First-principles data

O vacancy near the interface of nitrided SiO2 on 4H-SiC(11-20), distance to interface 1 = 4.6 Å, in a-SiO2, Si coordination number 2
functional: DFT-HSE06
remark: one site in one model; this method missed its lab check
U_eff = E(q+1) + E(q−1) − 2E(q) at q = +1: -2.43 eV